formula  space group  system  method  result
Mo1 Si1  P2₁3  point defect Bi_Si, dopant: Bi, 12.5%  r2SCAN  mean density of states in a window of roughly ±0.4 eV centred on E_F 0.568 states/eV per atom
As1 Ga6 N3 P2  P3m1  point defect Mg_Ga (site 1 of 6), dopant: Mg, 5.56%  r2SCAN  mean density of states in a window of roughly ±0.4 eV centred on E_F 0.089 states/eV per atom
Al2 Ca1 Ge2  P3̄m1  point defect Ga_Al, substituted fraction x = 1/12  PBE  mean density of states in a window of roughly ±0.4 eV centred on E_F 0.131 states/eV per atom
Cu1 Ni1  Pm3̄m  -  PBEsol  mean density of states in a window of roughly ±0.4 eV centred on E_F 0.993 states/eV per atom; spin polarization around the Fermi energy -26.92 %; maximum local spin moment 0.184 μB